Computed values

Compound	Space group	Method	Remark	Magnetic moment per atom [μB/atom]
half-Heusler HfIrBi	F-43m, No. 216	r²SCAN	-	0.00
Co8Ga7Ge5	P1	r²SCAN	the magnetic order is undecided	0.05